MgY2Au (110) surface (P4/mmm, No. 123), 10.4-Å-thick slab | r2SCAN meta-GGA | average nearest-neighbor distance ⟨dNN⟩: 3.036 Å | extent of the slab's atomic coordinates along the surface normal: 7.855 Å | minimum interatomic distance: 2.948 Å
TaNbMo2 (010) surface (Cmm2, No. 35), 9.2-Å-thick slab | r2SCAN meta-GGA | average nearest-neighbor distance ⟨dNN⟩: 2.719 Å | extent of the slab's atomic coordinates along the surface normal: 6.947 Å | minimum interatomic distance: 2.687 Å
AlBN2 (Pc), (010) surface, 11.3 Å film | HSE06 hybrid DFT | average nearest-neighbor distance ⟨dNN⟩: 1.557 Å | extent of the slab's atomic coordinates along the surface normal: 9.545 Å | minimum interatomic distance: 1.451 Å
AcCuTeO6 (11-20) surface (P312, No. 149), 10.4-Å-thick slab | r2SCAN meta-GGA | average nearest-neighbor distance ⟨dNN⟩: 1.935 Å | extent of the slab's atomic coordinates along the surface normal: 9.553 Å | minimum interatomic distance: 1.780 Å
Rb2NiSb2, (100) slab, approximately 7 Å thick, indexed in the ordered unit cell, with Bi on the outermost Sb sites | DFT (PBEsol) | average nearest-neighbor distance ⟨dNN⟩: 2.888 Å | thickness between the outermost atoms: 6.002 Å | distance from a substituent to the closest unsubstituted atom of the slab: 2.620 Å
MgSnN2 (110) surface (I-42d, No. 122), 5.1-Å-thick slab | HSE06 hybrid DFT | average nearest-neighbor distance ⟨dNN⟩: 1.992 Å | extent of the slab's atomic coordinates along the surface normal: 3.495 Å | minimum interatomic distance: 1.938 Å
Zr5Fe4Co (110) surface (P4/mmm, No. 123), 4.4-Å-thick slab | r2SCAN meta-GGA | average nearest-neighbor distance ⟨dNN⟩: 2.528 Å | extent of the slab's atomic coordinates along the surface normal: 2.573 Å | minimum interatomic distance: 2.512 Å
Sc3Rh4Cu (10-10) surface (R-3m, No. 166), 3.8-Å-thick slab | r2SCAN meta-GGA | average nearest-neighbor distance ⟨dNN⟩: 2.502 Å | extent of the slab's atomic coordinates along the surface normal: 3.114 Å | minimum interatomic distance: 2.331 Å
Ni3Sn (001) surface (Pmmn, No. 59), 13.5-Å-thick slab | r2SCAN meta-GGA | average nearest-neighbor distance ⟨dNN⟩: 2.510 Å | extent of the slab's atomic coordinates along the surface normal: 12.06 Å | minimum interatomic distance: 2.398 Å
ZrTiN (100) surface (Pmn21, No. 31), 6.3-Å-thick slab | r2SCAN meta-GGA | average nearest-neighbor distance ⟨dNN⟩: 2.037 Å | extent of the slab's atomic coordinates along the surface normal: 4.715 Å | minimum interatomic distance: 1.912 Å
Sc2CrC2 (001) surface (C2/m, No. 12), 11.0-Å-thick slab | r2SCAN meta-GGA | average nearest-neighbor distance ⟨dNN⟩: 1.974 Å | extent of the slab's atomic coordinates along the surface normal: 9.764 Å | minimum interatomic distance: 1.769 Å
Pt3Ni4 (010) surface (Immm, No. 71), 7.1-Å-thick slab | r2SCAN meta-GGA | average nearest-neighbor distance ⟨dNN⟩: 2.509 Å | extent of the slab's atomic coordinates along the surface normal: 5.297 Å | minimum interatomic distance: 2.453 Å
Pt2NiCu9 (P-3m1), (0001) surface, 18.8 Å film | r2SCAN meta-GGA | average nearest-neighbor distance ⟨dNN⟩: 2.533 Å | extent of the slab's atomic coordinates along the surface normal: 16.74 Å | minimum interatomic distance: 2.516 Å
CoB (110) surface (Pnma, No. 62), 7.8-Å-thick slab | DFT (PBEsol) | average nearest-neighbor distance ⟨dNN⟩: 1.918 Å | extent of the slab's atomic coordinates along the surface normal: 7.002 Å | minimum interatomic distance: 1.776 Å
CdO (100) surface (I4/mcm, No. 140), 7.6-Å-thick slab | HSE06 hybrid DFT | average nearest-neighbor distance ⟨dNN⟩: 2.151 Å | extent of the slab's atomic coordinates along the surface normal: 5.277 Å | minimum interatomic distance: 2.138 Å
Ni2Ge3O8 (100) surface (C2/m, No. 12), 9.4-Å-thick slab | HSE06 hybrid DFT | average nearest-neighbor distance ⟨dNN⟩: 1.869 Å | extent of the slab's atomic coordinates along the surface normal: 7.903 Å | minimum interatomic distance: 1.839 Å
ScPS4 (P-1, No. 2), nanosheet, 2L | HSE06+D3 | average nearest-neighbor distance ⟨dNN⟩: 2.111 Å | thickness between the outermost atoms: 11.75 Å | mean layer spacing: 6.869 Å
Ca4PbTe5 (100) surface (I4/mmm, No. 139), 9.0-Å-thick slab | r2SCAN meta-GGA | average nearest-neighbor distance ⟨dNN⟩: 3.070 Å | extent of the slab's atomic coordinates along the surface normal: 7.287 Å | minimum interatomic distance: 3.031 Å
Ru2NiCu (110) surface (P4/mmm, No. 123), 9.0-Å-thick slab | r2SCAN meta-GGA | average nearest-neighbor distance ⟨dNN⟩: 2.501 Å | extent of the slab's atomic coordinates along the surface normal: 7.178 Å | minimum interatomic distance: 2.460 Å
CuTiGe (11-20) surface (P63mc, No. 186), 6.1-Å-thick slab | r2SCAN meta-GGA | average nearest-neighbor distance ⟨dNN⟩: 2.490 Å | extent of the slab's atomic coordinates along the surface normal: 4.425 Å | minimum interatomic distance: 2.418 Å
Fe2Rh2Pt5 (010) surface (Fmmm, No. 69), 11.4-Å-thick slab | r2SCAN meta-GGA | average nearest-neighbor distance ⟨dNN⟩: 2.627 Å | extent of the slab's atomic coordinates along the surface normal: 9.345 Å | minimum interatomic distance: 2.578 Å
U2PN2 (10-11) surface (P-3m1, No. 164), 11.6-Å-thick slab | DFT (PBEsol) | average nearest-neighbor distance ⟨dNN⟩: 2.282 Å | extent of the slab's atomic coordinates along the surface normal: 10.56 Å | minimum interatomic distance: 2.068 Å
Ag8Al (001) surface (I4/mmm, No. 139), 6.1-Å-thick slab | r2SCAN meta-GGA | average nearest-neighbor distance ⟨dNN⟩: 2.821 Å | extent of the slab's atomic coordinates along the surface normal: 4.087 Å | minimum interatomic distance: 2.789 Å
AgAlO2, (100) slab, ~11 Å thick, outermost Ag replaced by Au | DFT (PBEsol) | average nearest-neighbor distance ⟨dNN⟩: 1.840 Å | thickness between the outermost atoms: 10.11 Å | distance from a substituent to the closest unsubstituted atom of the slab: 1.985 Å
FrCuO (100) surface (Cmcm, No. 63), 9.1-Å-thick slab | HSE06 hybrid DFT | average nearest-neighbor distance ⟨dNN⟩: 2.254 Å | extent of the slab's atomic coordinates along the surface normal: 6.046 Å | minimum interatomic distance: 1.823 Å
HfTiN2 (10-10) surface (P-3m1, No. 164), 6.2-Å-thick slab | r2SCAN meta-GGA | average nearest-neighbor distance ⟨dNN⟩: 2.034 Å | extent of the slab's atomic coordinates along the surface normal: 5.275 Å | minimum interatomic distance: 1.909 Å
Nb2W (001) surface (I4/mmm, No. 139), 4.9-Å-thick slab | r2SCAN meta-GGA | average nearest-neighbor distance ⟨dNN⟩: 2.708 Å | extent of the slab's atomic coordinates along the surface normal: 2.893 Å | minimum interatomic distance: 2.708 Å
TaNi2Te2 (Pnma, No. 62), nanosheet, number of layers: 1 | r²SCAN+D3(BJ) | average nearest-neighbor distance ⟨dNN⟩: 2.502 Å | thickness between the outermost atoms: 5.440 Å | lattice parameter a: 3.530 Å | b: 6.422 Å
SnZrO3 (R-3), sheet, 3 layers | r²SCAN+rVV10 | average nearest-neighbor distance ⟨dNN⟩: 2.106 Å
Rh5Ni4 (I4/mmm), (001) surface, 7.3 Å film | DFT (PBEsol) | average nearest-neighbor distance ⟨dNN⟩: 2.503 Å | extent of the slab's atomic coordinates along the surface normal: 5.368 Å | minimum interatomic distance: 2.484 Å
VCo2Ni (0001) surface (R-3m, No. 166), 6.0-Å-thick slab | DFT (PBEsol) (remark: doubtful) | average nearest-neighbor distance ⟨dNN⟩: 2.438 Å | extent of the slab's atomic coordinates along the surface normal: 4.021 Å | minimum interatomic distance: 2.428 Å
TiRh2Al (100) surface (I4/mmm, No. 139), 4.1-Å-thick slab | r2SCAN meta-GGA | average nearest-neighbor distance ⟨dNN⟩: 2.490 Å | extent of the slab's atomic coordinates along the surface normal: 2.240 Å | minimum interatomic distance: 2.455 Å